Computed values

| Formula | Functional | Remark | Bond dissociation energy D_0 [eV] |
|---|---|---|---|
| reaction (SiH3)2O(g) → SiH3(g) + SiH3O(g) | B2GP-PLYP-D3(BJ)//ωB97X-D3(BJ) | not checked against measurements | 5.53 |
| gas-phase dissociation SiMe3(NHtBu) → SiMe3 + NHtBu | r2SCAN-D4//ωB97X-D3(BJ) | not checked against measurements | 4.02 |
| gas-phase dissociation Al(iPr)Cl2 → AlCl2 + iPr | CCSD(T)//ωB97X-D3(BJ) | not checked against measurements | 3.17 |
| I atom loss from gaseous SnH2I to form SnH2 | r2SCAN-D4//ωB97X-D3(BJ) | not checked against measurements | 1.92 |